Calculated properties

Calculations on an N atom (in C4H12NSi; bonded to 2 C and Si, and to Hf of the surface) of the adsorbed product of the step O-H* + SiH2(NEt2)2 → O-SiH2(NEt2)* + HNEt2 on HfO<sub>2</sub>(-111) (monoclinic, hydroxylated, 2.3 terminal OH nm⁻² + 2.3 bridging OH nm⁻²) (adsorbed at an areal density of 0.76/nm²) with r²SCAN on r²SCAN+rVV10 geometries (remark: the product may have lower forms) yield a ground-state Bader charge of N of -1.48 e, a net Bader charge of the core-ionized nitrogen atom, core-hole charge included of -1.31 e and a ΔN<sub>Bader</sub> of the adsorbate (core-hole state minus ground state, overestimates charge transfer) of 0.19.
With optB88-vdW//rev-vdW-DF2, we obtain for MoI<sub>4</sub> on the (110) surface of molybdenum precovered with 14.3 aluminum atoms per nm² (lateral cell area: 1.12 nm²) (remark: the same calculation in rev-vdW-DF2 missed its lab check on clean surfaces) an energy of adsorption (negative = exothermic) of -4.35 eV.